Computed values

[HSE06] wurtzite-stannite Cu₂HgSiS₄: calculated lowest direct band-gap energy E_dir = 1.671 eV
[r²SCAN+D3(BJ)] BiSeBr (P21/m): atomic volume = 32.0 A^3/atom
[B3PW91] Cu₂ZnSnSe₄ (I4̄2m), applied [110]–[001] shear of +4.5% (remark: doubtful: the step to a band edge, which was taken from another method's bands, may not hold here): calculated electronic band gap = 0.79 eV [lab value: unstrained Cu2ZnSnSe4 (I-4): band gap = 1.0 eV (direct)]
[PBEsol] KCdBiBr₆ (P312) (remark: without LO-TO splitting): maximum zone-center phonon frequency (no LO-TO splitting) = 159 cm⁻¹
[HISS] Fe2PtNi4 (Imm2): electronic density of states near the Fermi level (within about 0.2 eV) = 0.314 states/eV per atom, spin polarization near the Fermi level = -39.18 %, largest local magnetic moment (spin contribution) = 3.378 μ_B
[PBEsol] C₈H₃₂B₆CrO₂ (P2₁/c), at a pressure of 6 GPa (remark: not the ground state; doubtful: the run may have ended in a false, metastable or unconverged electronic or spin state): magnetic moment per atom = 0.04 Bohr magnetons per atom
[SevenNet-l3i5 (machine-learned potential)] MgCoCuZn (Pmmm): G_VRH = 38.63 GPa, VRH Young's modulus = 103.8 GPa, Poisson's ratio νH in the Hill approximation = 0.343, polycrystalline longitudinal sound velocity = 4.959 km s⁻¹, vt (polycrystal) = 2.422 km s⁻¹, ΘD (elastic) = 341.2 K
[HSE06+D3] C₁₄H₈Hg₂I₄S₆ (P1̄), (001) in-plane biaxial strain of +2.25%: maximum distance from Hg to its first-shell neighbors = 2.870 angstrom, out-of-plane strain ε⊥ for the (001) orientation = -2.182 %